First-principles data

| Formula | Space group | System | Theory | Remark | Result |
|---|---|---|---|---|---|
| free-standing (-111) slab of monoclinic (P21/c) Hf0.5Zr0.5O2 with 6 cation layers | - | Hf and Zr in alternate planes, 2×1 cell, bare, doped with 1 Si for Hf per 88 Å² cell, dopants in the middle layers | one-shot HSE06 on r2SCAN+rVV10 orbitals and geometries | not checked against measurements; the k-mesh can miss a band edge | ionisation energy (face with the higher vacuum level) 7.58 eV; ionisation energy (face with the lower vacuum level) 7.38 eV; electron affinity (face with the higher vacuum level) 2.61 eV; electron affinity (face with the lower vacuum level) 2.41 eV; calculated band gap (counting any surface states) 4.97 eV |
| MoC (molybdenum monocarbide) | P-6m2 | vacancy-mediated migration of Ni, replacing carbon, with a carbon-site vacancy as its partner | PBEsol on r2SCAN geometries | not checked against measurements; activation energies built on it missed their lab check | migration barrier (within the (001) plane) 1.83 eV; upper bound on the migration barrier (in all three dimensions) 4.16 eV; top of the highest hop in which the guest moves (above the lowest guest-vacancy pair) 0.25 eV |
| Ni (nickel) | Fm-3m | Br bound to a monovacancy, ferromagnetic host with equilibrated vacancies, in 1 bar HBr + 1 bar H2, compound phases excluded | RPBE | not checked against measurements | log10 of the solubility in Br atoms per host atom (100 °C) -48.1; log10 of the solubility in Br atoms per host atom (400 °C) -28.5; log10 of the solubility in Br atoms per host atom (800 °C) -19.3 |
| Ge (germanium) | - | In_{Ge}–Li_{i} complex, at the measured lattice, charge 0, C3v symmetry, local vibrational mode: the highest of 2, mainly a stretch of In-Li | RPBE | - | harmonic wavenumber (64-site cell, one k-point) 384 cm-1 |
| HfZrO4 (hafnium zirconate) | Pc | F_{O}–F_{O} complex, polar orthorhombic phase, Hf and Zr in alternate (001) planes, charge +1, spin 1/2, on the O site with 1 Hf and 2 Zr at a mean 2.11 Å and the O site with 2 Hf and 1 Zr at a mean 2.11 Å, about C1 symmetry, nucleus: Zr with 5 O at 2.13 to 2.22 Å and 2 F at 2.18 to 2.33 Å, with the most spin | HSE06 | hardly checked against measurements for such a metal; this charge is never the stable one; much of the isotropic part may be the PAW potential's error; the isotropic part is numerically unsure by about 3 MHz; the orbital term is left out, and may be large; the isotropic part lacks core polarization | principal ⁹¹Zr hyperfine value (smallest in size) 49.8 MHz; principal ⁹¹Zr hyperfine value (middle in size) 115 MHz; principal ⁹¹Zr hyperfine value (largest in size) 120 MHz |
| AlN (aluminium nitride) | - | Mg_{Al}–H_{i} complex, total magnetization (μB): 1 for q = -1, 0 for q = -2 | HSE06 | one charge is never the lowest (negative U); the pair isn't bound at some charges; such barriers missed their lab check, and real ones can be far lower | classical capture barrier from the configuration-coordinate curves (electron capture at charge -1) 0.22 eV; Marcus capture barrier (electron capture at charge -1) 0.33 eV; classical capture barrier from the configuration-coordinate curves (hole capture at charge -2) 1.10 eV; Marcus capture barrier (hole capture at charge -2) 0.42 eV |
| α-Al2O3 | R-3c | Cu on Al's site, net spin 2 μB at charge 0 and 1 μB at charge -1 | DD-r2SCAN | such values missed their lab check | emission width at 0 K (electron capture at charge 0) 0.75 eV; emission width at 0 K (hole capture at charge -1) 0.70 eV |
| perovskite-type BaTiO3 incorporating 1 In on the Ti sublattice and 1 H in the interstices per 8 formula units | - | minimum-energy configuration among those examined, symmetry P1, at zero applied stress | PBEsol | not checked against measurements | lowest zone-center optical phonon (41-atom cell, no LO-TO splitting) 87 cm-1; highest zone-center optical phonon (41-atom cell, no LO-TO splitting) 3081 cm-1 |
| SiH3CH3(ads) → CH3(ads) + SiH3(ads) on TaSi2(10-12) (Si termination, Ta precoverage 17.7 nm⁻²) | - | surface cell area 1.53 nm² | harmonic transition-state theory on optB88-vdW//rev-vdW-DF2 | the same calculation in rev-vdW-DF2 missed its lab check on clean surfaces' barriers; the layer has a lower arrangement that the search missed; the barrier may be too high, as the path starts above the reactants' lowest state | log10 of the reaction probability per collision from the gas (300 °C) 0.0 |
| GaN (gallium(III) nitride) | - | F_{N}–P_{N} complex, charge +1, spin 1/2, about C1 symmetry, nucleus: Ga with 3 N at 1.94 Å and 1 P at 2.25 Å, 3.6 Å from the atom with the most spin | PBEsol on HSE06 geometries | this charge is never the stable one; the isotropic part lacks core polarization | isotropic ⁶⁹Ga hyperfine coupling a 48.5 MHz; axial ⁶⁹Ga hyperfine coupling b (A∥ = a + 2b) 2.88 MHz |
| rhombohedral perovskite lanthanum aluminum oxide | - | Ca_{La}–N_{O} complex, lowest-energy structure taken separately for each charge | r2SCAN | its two charges lie on unlike sites or axes; one charge would lose its carrier to a band; not checked against measurements | transition level above valence band (+4/+3) -0.37 eV |
| AlN with dual cation substitution by Be (16.7%) and Ge (16.7%) in the layered-hexagonal (h-BN-type) phase, layers held planar | - | stress-free, Al32Be8Ge8N48 SQS supercell, one configuration | PBEsol | not checked against measurements | lattice constant a 3.228 Å; lattice constant c 4.288 Å |
| gas-phase reaction Hf(CH3O)(MeCp)2(CH3) + cyclo[CH2SiH2CH2SiH2] → Hf(CH2SiH2CH2SiH2OCH3)(MeCp)2(CH3) | - | second reactant: a molecular model of a carbosilane ring of two Si; surface modeled: a low-k organosilicate | transition-state theory with Eckart tunneling on PBE0-D3(BJ)//ωB97X-D3(BJ) | not checked against measurements; part of the path wasn't followed, so the barrier may be higher | log10 of the rate constant in cm³ molecule⁻¹ s⁻¹ (100 °C, high-pressure limit) -28.6; log10 of the rate constant in cm³ molecule⁻¹ s⁻¹ (200 °C, high-pressure limit) -26.3; log10 of the rate constant in cm³ molecule⁻¹ s⁻¹ (300 °C, high-pressure limit) -24.7; log10 of the rate constant in cm³ molecule⁻¹ s⁻¹ (400 °C, high-pressure limit) -23.6 |
| non-crystalline In–Ga–Zn oxide with [In]:[Ga]:[Zn] = 1:2:1 | - | In atom (bonded to 6 O at 2.05 to 2.38 Å), undefected host, quenched structure no. 8 | r2SCAN with semicore states | such values missed their lab check, which had only other elements; a learned potential made the glass; the sign means little, as η is near 1 | quadrupole coupling C_Q of ¹¹⁵In 206 MHz |
| Ru | Fm-3m | in uniaxial strain normal to (111), lateral lattice held | r2SCAN | run without spin, though a magnetic state lies lower at the highest stress; past the first instability in r2SCAN | distance between the Ru-Ru neighbours that the load stretches most (at 6% tensile strain) 2.784 Å; distance between the Ru-Ru neighbours that the load stretches most (at 9% tensile strain) 2.839 Å; distance between the Ru-Ru neighbours that the load stretches most (at 12% tensile strain) 2.894 Å; distance between the Ru-Ru neighbours that the load stretches most (at 15% tensile strain) 2.950 Å; distance between the Ru-Ru neighbours that the load stretches most (at 18% tensile strain) 3.006 Å; distance between the Ru-Ru neighbours that the load stretches most (at 21% tensile strain) 3.062 Å |
| 3C-SiC (F-43m) with Se on 6.25% of the C sites (3.0×10²¹ cm⁻³) | - | periodic array of neutral dopants, at the undoped r2SCAN lattice, no spin-orbit coupling | HSE06 on r2SCAN geometries | not checked against measurements | number of free electrons per dopant 2; calculated band gap of the undoped host 2.223 eV |